Crystal; Case; Functional; Remark; Result
amorphous ternary oxide containing indium and zinc in a mole ratio of 1 to 5; "O atom (bonded to 3 In; to 3 In and 1 Zn without the defect; 3.21 Å from the defect) at an O vacancy (charge 0; the missing O was bonded to 1 In and 3 Zn; nearest metals Zn at 1.6 Å, Zn at 2.1 Å, Zn at 2.3 Å, In at 2.6 Å and Zn at 3.3 Å)"; r²SCAN; "such values missed their lab check; a learned potential made the glass; the sign means little, as η is near 1"; "¹⁷O QCC (C_Q) 4.02 MHz; asymmetry parameter η of the electric field gradient tensor 0.93"
amorphous Ga-Zn oxide (Ga:Zn = 5:1); "O atom (bonded to 3 Ga; 3.36 Å from the defect) at an O vacancy with one H 2.9 Å away (charge -1; as H on metal; the missing O was bonded to 3 Ga; the metals nearest to the vacant site are Ga at 1.6 Å, Ga at 1.6 Å, Ga at 2.1 Å, Ga at 3.4 Å and Ga at 3.4 Å)"; r²SCAN; "such values missed their lab check; a learned potential made the glass; metals trap two of the electrons"; "¹⁷O QCC (C_Q) 4.90 MHz; asymmetry parameter η of the electric field gradient tensor 0.12"
amorphous In-Ga-Zn-O (In:Ga:Zn = 2:3:1); "O atom (bonded to 1 In, 1 Ga and 1 Zn; to 1 In, 1 Ga and 2 Zn without the defect; 2.39 Å from the defect) at interstitial H (charge -1; as a hydroxyl; nearest metals Zn at 2.3 Å, Zn at 2.4 Å, Ga at 2.5 Å, Ga at 2.6 Å and Zn at 2.7 Å)"; LAK on r²SCAN geometries; "such values missed their lab check; a learned potential made the glass; metals trap two of the electrons, and in HSE06 such forms are almost never as stable as charge +1"; ¹⁷O QCC (C_Q) 5.08 MHz
amorphous In-Ga-Zn-O (In:Ga:Zn = 1:3:6); "O atom (bonded to 4 Zn; 3.99 Å from the defect) at interstitial H (charge +1; as a hydroxyl; nearest metals Zn at 2.4 Å, Zn at 2.4 Å, Zn at 2.6 Å, Ga at 2.8 Å and Zn at 2.8 Å)"; r²SCAN; "such values missed their lab check; a learned potential made the glass; includes a lasting rearrangement of the glass"; "¹⁷O QCC (C_Q) -2.40 MHz; asymmetry parameter η of the electric field gradient tensor 0.58"
amorphous In-Ga-Zn-O (In:Ga:Zn = 1:4:1); "O atom (bonded to 2 Ga and 1 Zn; 3.89 Å from the defect) at an O vacancy (charge +2; the missing O was bonded to 2 Ga and 1 Zn; nearest metals Ga at 2.3 Å, Zn at 2.4 Å, Ga at 2.6 Å, Ga at 3.5 Å and Ga at 3.6 Å)"; HSE06 on r²SCAN geometries; "such values missed their lab check; a learned potential made the glass"; ¹⁷O QCC (C_Q) 5.20 MHz
amorphous ternary oxide containing indium and gallium in a mole ratio of 1 to 5; "O atom (bonded to 2 In and 2 Ga; 3.36 Å from the defect) at an O vacancy holding one H (charge +1; as H on metal; the missing O was bonded to 1 In and 2 Ga; nearest metals Ga at 1.7 Å, In at 2.1 Å, Ga at 2.3 Å, Ga at 3.2 Å and Ga at 3.4 Å)"; HSE06 on r²SCAN geometries; "such values missed their lab check; a learned potential made the glass"; ¹⁷O QCC (C_Q) 2.81 MHz
amorphous In-Ga-Zn-O (In:Ga:Zn = 3:1:1); "O atom (bonded to 1 In, 1 Ga and 1 Zn; 3.37 Å from the defect) at interstitial H (charge -1; as a hydroxyl; nearest metals Zn at 2.3 Å, In at 2.4 Å, In at 2.5 Å, In at 3.0 Å and In at 3.2 Å)"; HSE06 on r²SCAN geometries; "such values missed their lab check; a learned potential made the glass; it may ionize in a larger cell; metals trap two of the electrons, and in HSE06 such forms are almost never as stable as charge +1"; ¹⁷O QCC (C_Q) 6.03 MHz
amorphous ternary oxide containing indium and gallium in a mole ratio of 1 to 2; O atom (bonded to 1 In and 2 Ga at 1.83 to 2.14 Å) (the lower in coupling of 2 such), defect-free, melt-quenched sample 8; LAK on r²SCAN geometries; "such values missed their lab check; a learned potential made the glass"; ¹⁷O QCC (C_Q) 5.29 MHz
amorphous ternary oxide containing gallium and zinc in a mole ratio of 2 to 1; O atom (bonded to 1 Ga and 2 Zn at 1.82 to 1.95 Å), defect-free, melt-quenched sample 8; LAK on r²SCAN geometries; "such values missed their lab check; a learned potential made the glass"; ¹⁷O QCC (C_Q) 4.49 MHz
amorphous In-Ga-Zn oxide (In:Ga:Zn = 2:1:2); "O atom (bonded to 1 In, 1 Ga and 2 Zn; 2.74 Å from the defect) at an O vacancy holding one H (charge -1; as H on metal; the missing O was bonded to 1 Ga and 3 Zn; nearest metals Zn at 1.7 Å, Ga at 2.1 Å, Zn at 2.5 Å, Zn at 2.8 Å and In at 2.8 Å)"; r²SCAN; "such values missed their lab check; a learned potential made the glass; it may ionize in a larger cell; metals trap two of the electrons, and in HSE06 such forms are almost never as stable as charge +1"; "¹⁷O QCC (C_Q) 2.48 MHz; asymmetry parameter η of the electric field gradient tensor 0.75"
amorphous ternary oxide containing indium and zinc in a mole ratio of 1 to 2; O atom (bonded to 3 In and 1 Zn at 1.92 to 2.48 Å), defect-free, melt-quenched sample 5; r²SCAN with semicore states; "such values missed their lab check; a learned potential made the glass"; ¹⁷O QCC (C_Q) -1.94 MHz
amorphous ternary oxide containing indium and zinc in a mole ratio of 2 to 1; "O atom (bonded to 2 In and 1 Zn; 3.54 Å from the defect) at interstitial H (charge -1; as a hydroxyl; nearest metals Zn at 2.4 Å, In at 2.8 Å, In at 2.9 Å, In at 3.0 Å and In at 3.1 Å)"; r²SCAN; "such values missed their lab check; a learned potential made the glass; metals trap two of the electrons, and in HSE06 such forms are almost never as stable as charge +1"; "¹⁷O QCC (C_Q) -3.33 MHz; asymmetry parameter η of the electric field gradient tensor 0.63"